First-principles data

Crystal  Symmetry  System  Theory  Remark  Result
gas-phase reaction [InH2(SH)]2 → 2 InH2(SH)  -  -  ωB97M-V//PBE0-D3(BJ)  not checked against measurements  enthalpy change of dissociation at 298 K 137.5 kJ mol⁻¹; reaction Gibbs free energy at 298 K and 1 bar 84 kJ mol⁻¹; reaction Gibbs free energy at 500 K and 1 bar 46 kJ mol⁻¹; reaction Gibbs free energy at 700 K and 1 bar 10 kJ mol⁻¹
fluorinated beta-Ga2O3(010), 11.6 F/nm²  -  reaction GaCl2* + F* + SiCl4(g) → GaCl3* + SiFCl3(g) at a top Ga atom (originally bonded to 3 F and 2 O), 1.37 nm² supercell  r2SCAN+rVV10  not checked against measurements; a state may be metastable; the surface is metastable, as it has a lower form  reaction energy of the ligand's uptake 0.06 eV
(CH3)3CN/Mo5Si3(110) adlayer system with Si termination  -  supercell area of 1.68 nm²  optB88-vdW//rev-vdW-DF2  not checked against measurements  coverage-dependent average formation energy per adsorbate, θ = 0.6 nm⁻², relative to CH4, NH3 and H2 in the gas phase 1.31 eV; coverage-dependent average formation energy per adsorbate, θ = 1.2 nm⁻², relative to CH4, NH3 and H2 in the gas phase 1.31 eV; coverage-dependent average formation energy per adsorbate, θ = 1.8 nm⁻², relative to CH4, NH3 and H2 in the gas phase 1.30 eV; coverage-dependent average formation energy per adsorbate, θ = 2.4 nm⁻², relative to CH4, NH3 and H2 in the gas phase 1.40 eV; coverage-dependent average formation energy per adsorbate, θ = 3.0 nm⁻², relative to CH4, NH3 and H2 in the gas phase 1.59 eV; coverage-dependent average formation energy per adsorbate, θ = 3.6 nm⁻², relative to CH4, NH3 and H2 in the gas phase 1.85 eV
monoclinic AlCu  C2/m, #12  (111) surface plane, outer planes as cut: AlCu/Cu/Al2/Cu2 at depths of 0.0/0.3/1.1/1.4 Å, axes: 12.1 × 4.1 × 6.9 Å  optB88-vdW//rev-vdW-DF2  not checked against measurements  electron work function 4.62 eV
the gas-phase dissociation BMe2(NMe3)⁺ → BMe2 + NMe3⁺  -  -  ωB97M-V//ωB97X-D3(BJ)  not checked against measurements  energy change on dissociation at 0 K 4.65 eV
gaseous PtBr2(CO)  -  name: dibromo(carbonyl)platinum  binary-encounter-Bethe (BEB) theory on Hartree-Fock orbitals with an ωB97M-V threshold  not checked against measurements; Hartree-Fock's electronic state may differ from DFT's  Maxwellian electron-impact ionization rate coefficient at Te = 2 eV 4.1e-16 m³/s; Maxwellian electron-impact ionization rate coefficient at Te = 3 eV 3.4e-15 m³/s; Maxwellian electron-impact ionization rate coefficient at Te = 5 eV 2.2e-14 m³/s; Maxwellian electron-impact ionization rate coefficient at Te = 10 eV 1.1e-13 m³/s
orthorhombic TiSi2  Fddd, #70  cobalt in an interstitial position  r2SCAN  not checked against measurements  dissolution energy of Co, referenced to bulk Co 0.77 eV
gas-phase reaction Ir(cod)Cp → Ir(cod) + Cp  -  cod: 1,5-cyclooctadiene  a collision-limit estimate on ωB97M(2)//PBE0-D3(BJ) with Lindemann falloff  not checked against measurements  common logarithm of an upper bound to k in s⁻¹ at 300 °C, N2 bath gas at 100 Pa -26.1
hydroxylated m-ZrO2(-111) with 4.5 bridging OH/nm²  -  reaction O-H* + HfCp(NMe2)3 → O-Hf(C5H5)(NMe2)2* + HNMe2 (HfCp(NMe2)3 = (cyclopentadienyl)tris(dimethylamido)hafnium), surface cell area 1.33 nm²  rev-vdW-DF2//r2SCAN+rVV10  r2SCAN+rVV10 missed its lab check on barriers; a lower, reacted state exists; includes a rearrangement of the surface  reaction barrier from the adsorbed state 0.05 eV
TaCl5 adsorption on OH- and H-covered Si(100)-2×1, one OH and one H per dimer, all OH on the same side of the row  -  undissociated, 0.85 molecules/nm²  RPBE-D3//r2SCAN+rVV10  not checked against measurements  ΔE_ads (negative means binding) -1.20 eV
inward diffusion of N at the Rh(111) surface  -  the most weakly bound atom of an adsorbed layer of 5.3 N atoms/nm² (3 per cell), with the others left on the surface, from its most stable site up to 2.15 Å deep to that 2.15 to 4.3 Å deep  rev-vdW-DF2 + harmonic transition-state theory  not checked against measurements  log10 of the rate coefficient in 1/s at 200 °C -9.3; log10 of the rate coefficient in 1/s at 300 °C -5.4; log10 of the rate coefficient in 1/s at 400 °C -2.7
monoclinic Al3YN4  Cm, #8  tantalum atom occupying an yttrium lattice site, chemically ordered alloy  r2SCAN  this charge state isn't settled  QTAIM charge of the Ta atom with the defect in the +2 charge state 2.48 e; QTAIM charge of the Ta atom with the defect in the 0 charge state 1.79 e
cation-codoped polar orthorhombic HfO2 containing Y (6.25% of cation sites) and Nb (6.25% of cation sites)  -  σ = 0, one Hf28Y2Nb2O64 SQS supercell, coherent polarization reversal with polar/spacer layer exchange  PBEsol  not checked against measurements  reaction energy of polarization switching, E_final − E_initial, without dopant rearrangement -1.4 meV per formula unit; spontaneous polarisation along c, taken as half the switched charge 54.1 μC cm⁻²
surface reaction Pt(CH3)2(ads) + H(ads) → Pt(CH3)(ads) + CH4(ads) on Si-terminated PtSi(011) (lattice parameters b < a < c)  -  -  RPBE//rev-vdW-DF2  this method puts whole depositions too far uphill; a pose with a barely broken bond is lower  ΔE of reaction with adsorbates at infinite separation 0.01 eV
the reaction Mo(N(CH3)2)4* → Mo(CH3NCH2)(N(CH3)2)3* + H* on Mo(110) precovered with 24.0 B per nm²  -  1.75 nm² cell  optB88-vdW//rev-vdW-DF2  the same calculation in rev-vdW-DF2 missed its lab check on clean surfaces' barriers; the search may have missed a lower arrangement of the layer; the clean surface's value is doubtful; the clean surface's cell may differ in width  transition-state energy relative to that on the clean surface, both referenced to the gas phase 0.22 eV
ionizing collision of an electron with a free CHFBr molecule producing CHBr + F⁺ + 2e  -  -  B2GP-PLYP-D3(BJ)//ωB97X-D3(BJ)  not checked against measurements; a ground state's spin is unsure  thermochemical threshold at 0 K 22.23 eV
regular Si-O bond near the interface of Si4O5N2 on Si(001)  -  0.7 Å into the Si from interface 1, total charge 0, reaction: Si-O + HF → Si-F + H-O  r2SCAN  one path at one site in one model; not checked against measurements  EIS relative to neutral site + HF(g) 0.30 eV; energy at the top of the minimum-energy path relative to the unreacted neutral site and isolated HF 0.71 eV; FS energy referenced to the separated reactants, neutral site and gas-phase HF -0.71 eV
amorphous-phase Rh65N35  -  static configuration from a melt quench  LDA + Kubo-Greenwood on PBEsol geometries  the same calculation in r2SCAN missed its lab check on glasses; some light atoms bonded to each other; partly a metal with trapped N2 molecules; not fully relaxed; a learned potential made the glass  residual dc resistivity 155 uOhm cm
gas-phase dissociation AlMe(OH)2 → AlMe(OH) + OH  -  -  PBE0-D3(BJ)//ωB97X-D3(BJ)  not checked against measurements  BDE at 0 K 5.29 eV
clean Si0.25Ge0.75(001)-2×1  -  band of the antisymmetric deformation of SiH3 bonded to Si (mixed with the scissor of SiH2 bonded to two Si; 3 modes per cell) at the reacting site after the step Si2H6(g) → Si2H5* + H* (at the two atoms of one dimer (bare Si and bare Si)), 2.5 nm² cell  rev-vdW-DF2  the product may have lower forms  intensity-weighted average harmonic wavenumber 887 cm^-1
electron-induced fragmentation of a free Bi(OH) molecule into a singly charged bismuth cation, neutral OH and 2 outgoing electrons  -  -  B2GP-PLYP-D3(BJ)//ωB97X-D3(BJ)  not checked against measurements; an atom's spin-orbit lowering may be too small  thermochemical threshold at 0 K 9.98 eV
an α-In2Se3-type monolayer of Ga2S3  -  relaxed from a polar start, fourfold metal below and sixfold above  r2SCAN  not checked against measurements  VB edge position relative to E_vac on the upper side -7.156 eV; CB edge position vs. top vacuum level -4.951 eV
ZrO2:Al,Y (P21/c monoclinic), Al on 6.25% and Y on 6.25% of cation sites, compensating vacancies on 3.12% of O sites  -  no applied stress, one SQS realization with cell contents Zr28Al2Y2O62  HSE06  not checked against measurements  calculated electronic band gap (counting any defect levels) 5.19 eV
hydrogenated amorphous silicon carbonitride (a-SiCN:H, 39 at.% H, Si36N22C28H54 cell)  -  reaction Si-N + H2O → Si-OH + H-N of one molecule with one Si-N bond, single representative site, Si-N length 1.72 Å, attacked Si coordination 3 N + 1 C, leaving N coordination 1 H + 2 Si, angles at N of 118 and 128 deg to the bond  PBE0-D3(BJ) on r2SCAN+rVV10 geometries  barely checked against measurements; the glass is a bond-switching model; other bonds change too; probably about 0.2 eV too low, to judge by coupled cluster on molecules; leaves out any barrier to the bond's final parting  transition-state energy relative to the gas-phase molecule and pristine glass 1.70 eV; reaction barrier measured from the molecule's most stable state beside the bond 1.94 eV